RuCp adsorbed on Al-terminated RuAl(100) was studied in rev-vdW-DF2, where its shortest adsorbate-to-substrate Ru–Al bond distance equals 2.50 Å, its shortest Ru(adsorbate)–Ru(surface) bond length equals 2.94 Å, its d_max(Ru-C) within the adsorbate equals 2.27 Å and its d_max(C-C) within the adsorbate equals 1.44 Å.